DFT results

r²SCAN predicts that an O atom (bonded to 3 Ga; 3.27 Å from the defect) at interstitial H (charge +1; as a hydroxyl; nearest metals Ga at 2.4 Å, Ga at 2.4 Å, In at 2.8 Å, In at 2.9 Å and Ga at 3.0 Å) in In-Ga-O in the amorphous phase (In:Ga at. ratio 1:1) (remark: not checked against measurements; a learned potential made the glass; includes a lasting rearrangement of the glass; without the cell's charged background, about 0.2 eV higher per unit of positive charge; with the core hole its sign may differ) has an initial-state O 1s binding-energy shift (relative to its element's mean in the defect-free film) of 0.18 eV and an initial-state O 1s binding-energy shift (relative to the same atom without the defect) of 0.03 eV.

PBE0-D3(BJ)//ωB97X-D3(BJ) predicts that the reactant complex of the gas-phase abstraction Ru(MeCp)2 + CH3 → Ru(cyclo[C(CH2)CHCHCHCH])(MeCp) + CH4 (doublet) (remark: not checked against measurements) has an enthalpy at 298 K relative to the separated reactants of -1.2 kJ/mol.

r2SCAN with semicore states predicts that an In atom (bonded to 6 O at 2.10 to 2.47 Å) in In-Ga-O in the amorphous phase (In:Ga at. ratio 1:2) (defect-free, quenched sample 5) (remark: such values missed their lab check, which had only other elements; a learned potential made the glass) has a quadrupole coupling C_Q of ¹¹⁵In of -252 MHz.

r2SCAN+rVV10 gives tetragonal (P42/nmc) HfO2 with Ce on 12.5% of the cation sites (clamped to the polar phase's (111) plane at -2% biaxial strain, in its own lowest orientation, one quasi-random Hf28Ce4O64 cell) (remark: this method missed its lab check; the tetragonal cell is distorted, and is tetragonal only on average) an energy relative to the polar Pca21 film of 27.5 meV per formula unit.